FeGaMn₂ (P4/mmm); WC; formation enthalpy: -0.04 eV atom⁻¹
WPtNi2Ge2 (P4mm); HISS; average DOS within approximately ±0.2 eV of the Fermi level: 0.353 states/eV per atom